Computed values

crystal, space group, case, functional, remark, density of states within about 0.2 eV of the Fermi level [states/eV per atom]
rhombohedral MgGePBi, R3m, +1.6% uniaxial strain along [1-100], PBE, doubtful, 0.384